According to hybrid DFT (HSE06), tetragonal InPt2U in #139 (ε_biax = +1% in the (001) plane) has a DOS within ~0.4 eV of EF of 0.525 states/eV per atom and a maximum local spin moment of 1.934 Bohr magnetons.
At the DFT (PBEsol) level, tetragonal ordered Mo0.5W0.5S3 in #99 shows a DOS within ~0.2 eV of EF of 0.260 states/eV per atom.
At the r2SCAN+D3(BJ) level, monoclinic C4H10Se in #4 (P = 2 GPa) shows an electron effective mass of 0.99 m₀.
According to DFT (r2SCAN), monoclinic Pd4NiSe in #12 (lattice parameters set to Pd4PtSe values) has a DOS within ~0.2 eV of EF of 0.936 states/eV per atom.